Computed values

Compound & Symmetry & Theory & Mass density [g/cc] & Energy relative to the most stable decomposition products [meV per atom] \\
\hline
AlFeNaKO₄ & P4₁ & r2SCAN+U & 3.01 & 49 \\